## Ta solute at the (112̄3)[11̄00] STGB in hcp Ru, substituting for Ru, 3.63 solute atoms per nm²
PBEsol + Landauer transport results
remark: the same calculation in r2SCAN missed its lab check on pure metals' clean boundaries; may not be converged
additional specific resistance due to the solute: 0.037 fΩ m²
resistance–area product (RA): 0.685 fΩ m²
mean electron reflectivity: 54.2 %
G/A (Landauer): 0.7922 ×10¹⁵ S/m²

## rutile GeO₂, N dopant on an O site, neutral, 1 unpaired electron, 1e20 defects/cm³, averaged over directions
HSE06 (partly with r2SCAN force constants) + T-matrix and Boltzmann transport results
remark: the same calculation in r2SCAN missed its lab check; leaves out scattering by the defect's spin or reorientation
κ_lat at 300 K with boundary scattering (L = 20 nm): 14.9 W/mK
κ_lat at 300 K with boundary scattering (L = 100 nm): 27.1 W/mK
κ_lat at 300 K with boundary scattering (L = 1000 nm): 41.6 W/mK

## PhSH adsorbed on amorphous SiO2 with 4.1 F per nm², coverage 0.69 per nm², intact
r2SCAN+rVV10 results
remark: not checked against measurements; one small patch, and a learned potential made the glass; the surface is metastable, as it has a lower form
E_ads (negative for stable adsorption): -0.69 eV

## non-crystalline In-Zn oxide of metal composition In:Zn = 1:2, O atom (neighbours Zn at 1.89 Å (which has 4 O), In at 2.04 Å (5 O), In at 2.17 Å (5 O); 2.78 Å from the defect) at an O vacancy (charge +1; the missing O was bonded to 3 In and 2 Zn; nearest metals Zn at 1.8 Å, In at 2.2 Å, In at 2.4 Å, Zn at 2.5 Å and In at 2.7 Å)
DFT-r2SCAN results
remark: a learned potential made the glass; it may ionize in a larger cell; this form is never the stable one in HSE06
integrated s spin density within the atom's PAW sphere: 0.003 electrons
p spin population ρp inside the atom's PAW sphere: 0.034 electrons

## zincblende Si₀.₅Ge₀.₅ in F4̄3m, #216, vacant Si site neighboring a B dopant on a Si site, an ordered alloy, charge -1, spin 1, about Cs symmetry, nucleus: Ge with 3 Si at 2.42 to 2.43 Å, 3.54 Å from the atom with the most spin, mean of 2 alike
PBEsol on HSE06 geometries results
net spin within the atom's Voronoi cell: 0.240 electrons

## amorphous InGaZnO₄, Zn atom (bonded to 4 O; 2.33 Å from the defect) at interstitial H (charge -1; as a hydroxyl; nearest metals Ga at 2.2 Å, Zn at 2.3 Å, Ga at 2.7 Å, Ga at 2.7 Å and In at 3.0 Å)
DFT-r2SCAN results
remark: not checked against measurements; a learned potential made the glass; metals trap two of the electrons, and in HSE06 such forms are almost never as stable as charge +1; without the cell's charged background, about 0.2 eV higher per unit of positive charge; with the core hole its sign may differ
initial-state Zn 1s core-level binding energy shift relative to the Zn average in the defect-free film: -0.02 eV
Zn 1s binding energy shift in the initial-state approximation, relative to the same atom without the defect: 0.03 eV

## gas-phase dissociative electron attachment e⁻ + 1-C6H12 → CH3CH2CHCH2CHCH2⁻ + H, parent molecule: 1-hexene
B2GP-PLYP-D3(BJ)//ωB97X-D3(BJ) results
remark: not checked against measurements
thermochemical threshold Eth(0 K): 4.02 eV

## In-Ga-Zn oxide (amorphous, 3:2:1 metal atomic ratio), Ga atom (bonded to 5 O at 1.85 to 2.07 Å), defect-free, quenched sample 2
r2SCAN with semicore states results
remark: such values missed their lab check; a learned potential made the glass
gallium-71 quadrupolar coupling C_Q: 13.0 MHz

## non-crystalline Ga-Zn oxide of metal composition Ga:Zn = 1:5, Zn atom (neighbours O at 1.93, 1.99 and 2.01 Å; nearest metal Zn at 2.81 Å; 2.44 Å from the defect) at an O vacancy holding one H (charge 0; as H on metal; the missing O was bonded to 5 Zn; nearest metals Zn at 2.0 Å, Zn at 2.2 Å, Zn at 2.2 Å, Zn at 2.4 Å and Zn at 2.4 Å)
HSE06 on r2SCAN geometries results
remark: a learned potential made the glass; it may ionize in a larger cell; this form is never the stable one in HSE06
integrated s spin density within the atom's PAW sphere: 0.055 electrons
p spin population ρp inside the atom's PAW sphere: 0.044 electrons
on-site d spin population (PAW sphere): 0.013 electrons

## β-Si₃N₄, O dopant on a N site neighboring a Ge dopant on a Si site, charge 0, spin 1/2, on the N site with 3 Si at a mean 1.73 Å, about Cs symmetry, nucleus: O with 2 Si at 1.64 Å, part of the defect, 3.21 Å from the atom with the most spin
DFT-HSE06 results
remark: this charge is never the stable one
isotropic hyperfine parameter a for ¹⁷O: 0.33 MHz
¹⁷O axial hyperfine parameter b with A∥ = a + 2b: -0.13 MHz
e²qQ/h for ¹⁷O: -5.66 MHz
asymmetry parameter η: 0.21
net spin within the atom's Voronoi cell: 0.000 electrons

## HgTl in Pm3̄m, #221
RPBE + Boltzmann transport with electron-phonon scattering results
remark: the same calculation in r2SCAN missed its lab check on Hall coefficients for a constant mean free path; the mean free path is too short for Boltzmann transport to be reliable; the phonons aren't converged
low-field Hall coefficient R0 at T = 295 K: -2.78 ×10⁻¹⁰ m³/C
295 K carrier Hall mobility (phonon scattering only): 4.1 cm²/Vs

## gaseous ZnMe(tBu)⁻, doublet, anion of: (tert-butyl)(methyl)zinc
ωB97X-D3(BJ) results
remark: more diffuse functions might bind the anion more; the ion is at best metastable
Hirshfeld charge of the zinc atom: 0.00 e
Hirshfeld (stockholder) charge of the coordinated methyl group: -0.44 e
sum of Hirshfeld atomic charges over the CMe₃ group: -0.55 e
net Hirshfeld spin population at the Zn site: 0.66
Hirshfeld spin on the Me ligand: 0.15
Hirshfeld spin population on the tert-butyl ligand: 0.20

## single Ca atom on unsupported 1H-phase MoS₂ monolayer with one substitutional O at an upper-face S site
r2SCAN+rVV10 results
remark: not checked against measurements; assumes that the spin changes freely
permeation barrier through the sheet from the upper side, relative to the adsorption site where the atom lands: 6.48 eV
penetration barrier from below, relative to the landing site: 5.55 eV

## CHCHCC on Mo/N-terminated β-Mo₂N(001)
rev-vdW-DF2 results
minimum adsorbate–surface C–Mo distance: 2.14 Å
longest C–C bond in the adsorbed species: 1.46 Å
intra-adsorbate C–H bond length: 1.10 Å

## substrate-free HfO₂ film 5 cation layers thick, cut parallel to the (111) plane of the non-polar Pbcn crystal, indexed on a 4.9 × 5.7 × 5.2 Å cell, at -3% biaxial strain, bare
r2SCAN+rVV10 results
remark: not checked against measurements; the film left that phase as it relaxed, and what it became depends on the search
average bond distance in metal layer 1 counting inward from the surface (mean of top and bottom): 2.093 Å
average bond distance in metal layer 2 counting inward from the surface (mean of top and bottom): 2.110 Å
average bond distance in metal layer 3 counting inward from the surface (mean of top and bottom): 2.109 Å

## reaction 1/2 [RhCl(PF3)2]2(g) + 1/2 H2O(g) → Rh(s) + 2 PF3(g) + 1/4 O2(g) + HCl(g)
RPBE//rev-vdW-DF2 results
remark: this method missed its lab check, putting depositions too far uphill
electronic energy of reaction: 2.09 eV
reaction free energy at 200 °C with each gas at 1 bar: 0.19 eV
reaction free energy at 300 °C with each gas at 1 bar: -0.15 eV
reaction free energy at 400 °C with each gas at 1 bar: -0.49 eV